Computed values

compound; space group; method; computed least direct gap slope with log volume [eV]; hydrostatic bulk modulus [GPa]
orthorhombic Sb2O2(SO4); P21212; r2SCAN+rVV10; 1.44; 27.2